Simulation summary

Cs2LiCoO4 (Fddd); HSE06; max abs(m) in Co atomic spheres 2.39 μB; max abs(m) in O atomic spheres 0.30 μB
Cs2VI5Cl (Cm); HSE06; max abs(m) in V atomic spheres 1.55 μB; max abs(m) in I atomic spheres 0.21 μB
AcFePoO6 (P-31c); HSE06; max abs(m) in Fe atomic spheres 4.06 μB
cubic Ca<sub>2</sub>CrNbO<sub>6</sub> (Fm-3m); HSE06; max abs(m) in Cr atomic spheres 2.35 μB
Ni5(PO4)2(P2O7)2 (P21/c); HSE06; max abs(m) in Ni atomic spheres 1.84 μB; max abs(m) in O atomic spheres 0.33 μB
orthorhombic BeNiO<sub>4</sub>Pd (Imma); HSE06; max abs(m) in Ni atomic spheres 1.70 μB
trigonal Cl<sub>9</sub>HgK<sub>3</sub>Mn<sub>2</sub> (P-3m1); HSE06; max abs(m) in Mn atomic spheres 4.43 μB
monoclinic Ba<sub>6</sub>I<sub>3</sub>RhTe<sub>2</sub> (C2/m); HSE06; max abs(m) in Rh atomic spheres 0.13 μB